Simulation summary

crystal  space group  theory  result
CdPb3S3Se  #160  HSE06  calculated minimum vertical band gap 1.120 eV
ordered Mo0.5W0.5F5  #2  r2SCAN  magnetic moment 0.17 μB per atom